| Compound | Space group | Method | Conduction-band effective mass [m0] |
|---|---|---|---|
| RbAcSiO4 | P21/m | r²SCAN | 0.46 |
| CsSc(HPO<sub>4</sub>)<sub>2</sub> | P2<sub>1</sub>/c, monoclinic | r²SCAN | 27.00 |
| Ba<sub>2</sub>CaIn<sub>2</sub>O<sub>6</sub> | I4/mmm, tetragonal | r²SCAN | 0.35 |
| KMn(HCO<sub>2</sub>)<sub>3</sub> | C2/c, monoclinic | r²SCAN+U | 8.90 |